DFT results

Within HSE06 hybrid DFT, HgN2 (mercury nitride) (C2/m) (remark: doubtful: it includes the strain energy of another functional's geometry) is found to have a ΔHf of 0.1 eV atom⁻¹.
intermetallic Zn2Al3 (R-3m) was studied in r²SCAN+SOC, where its ΔHf equals 0.0 eV atom⁻¹.
Within r2SCAN meta-GGA, TiCr5Ga2 (P-4m2) is found to have a ΔHf of 0.1 eV atom⁻¹.
C6In3LuN12 (R3) was studied in r2SCAN meta-GGA, where its ΔHf equals -0.3 eV atom⁻¹.
Within MACE-MPA-0 (machine-learned potential), caesium iodate (Pmn2_1) is found to have a ΔHf of -1.2 eV atom⁻¹. Experimentally, CsIO3 (phase not stated) has a formation enthalpy of -526.3 kJ/mol (298 K).
Within r²SCAN+SOC, Ge3SiW8 (P422) is found to have a ΔHf of 0.2 eV atom⁻¹.
Ca2IrCuC (calcium iridium copper carbide) (P4/mmm) was studied in DFT-LDA (remark: doubtful: it includes the strain energy of another functional's geometry), where its ΔHf equals -0.1 eV atom⁻¹.
Within MACE-MPA-0 (machine-learned potential), As5Nb6P (P-62m) is found to have a ΔHf of -0.7 eV atom⁻¹.
Within DFT (PBEsol), TaVN (P31m) is found to have a ΔHf of -1.0 eV atom⁻¹.
Within r2SCAN meta-GGA, intermetallic Ir2InSn (P4/mmm) is found to have a ΔHf of -0.1 eV atom⁻¹.
intermetallic NiPdAu2Sn8 (I4/mmm) was studied in BEEF-vdW, where its ΔHf equals -0.1 eV atom⁻¹.
Within DFT (PBEsol), Sn3Hg2PbS6 (tin mercury lead sulfide) (P-31m) is found to have a ΔHf of -0.3 eV atom⁻¹.
Within DFT-LDA, Al2As5B2In (Cm) is found to have a ΔHf of -0.1 eV atom⁻¹.
Cd2PbS2Te (P3m1) was studied in HSE06 hybrid DFT, where its ΔHf equals -0.5 eV atom⁻¹.
B3RbS5 (P1) was studied in r2SCAN meta-GGA, where its ΔHf equals -0.8 eV atom⁻¹.
Within DFT-LDA, BeS2Se2Zn3 (Amm2) is found to have a ΔHf of -0.8 eV atom⁻¹.
Ga6Si5 (R-3c) was studied in r²SCAN+D3(BJ)-ATM, where its ΔHf equals 0.1 eV atom⁻¹.
Within HSE06 hybrid DFT, SrZrBi2O8 (strontium zirconium bismuth oxide) (C2/m) is found to have a ΔHf of -1.8 eV atom⁻¹.
Within DFT (PBEsol), AgAuIn2Se4 (silver gold indium selenide) (I-4) is found to have a ΔHf of -0.3 eV atom⁻¹.
Within r²SCAN+D3(BJ), AsC2Ta3 (P6_3/mmc) is found to have a ΔHf of -0.7 eV atom⁻¹.
NbNi6Al (P-6m2) was studied in r2SCAN meta-GGA, where its ΔHf equals -0.3 eV atom⁻¹.
Within DFT (PBEsol), LiCaZnF6 (lithium calcium zinc fluoride) (P312) is found to have a ΔHf of -2.7 eV atom⁻¹.
perovskite magnesium metagermanate (Pnma) was studied in DFT (PBEsol), where its ΔHf equals -2.1 eV atom⁻¹. In the lab, MgGeO3 (phase not stated) shows a formation enthalpy of -1208.3 kJ/mol (298 K).
Within AM05, intermetallic YCoAl5 (P4/mmm) is found to have a ΔHf of -0.5 eV atom⁻¹.